Simulation summary

Formula & System & Theory & Remark & Result \\
\hline
Si dangling bond backed by two O and one Si near the SiO$_2$/Si(110) interface & 1.4 Å into the amorphous SiO2 from interface 1, total charge 0, reaction: Si-H → H in one of that atom's back bonds & HSE06 + transition-state theory with a kT/h prefactor & one path at one site in one model; the bonds that change differ from those named; a lower spin state wasn't relaxed; this method missed its lab check & log10 k$_f$ (k$_f$ in s⁻¹, ZPE-corrected) at 125 °C -21.2; log10 k$_f$ (k$_f$ in s⁻¹, ZPE-corrected) at 400 °C -7.0; log10(k$_{rev}$/s⁻¹) with zero-point energy correction at 125 °C 1.1; log10(k$_{rev}$/s⁻¹) with zero-point energy correction at 400 °C 6.2 \\
a Si dangling bond (backed by two Si and one O) near the interface of HfO2/SiO2 on Si(001) & 0.5 Å into the Si from interface 4, the lower (001) face of Si against SiO2, total charge 0, reaction: among the atoms of Si-H + HF, a step that breaks Si-H, O-H and Hf-F and forms Si-F, Hf-H and H-H & r2SCAN + transition-state theory with a kT/h prefactor & one path at one site in one model; a more direct path may be much lower; the start differs between HSE06 and r2SCAN; not checked against measurements & log10 k$_f$ (k$_f$ in s⁻¹, ZPE-corrected) at 125 °C -6.2; log10 k$_f$ (k$_f$ in s⁻¹, ZPE-corrected) at 400 °C 1.8 \\